First-principles data

r²SCAN gives CuZn$_{2}$AlS$_{4}$ (space group I$\bar{4}$2m, tetragonal) (at 600 kelvin) a wavenumber below which modes carry 50% of the heat in a polycrystal with 100 nm grains of 52 cm^-1 and a wavenumber below which modes carry 90% of the heat in a polycrystal with 100 nm grains of 102 cm^-1.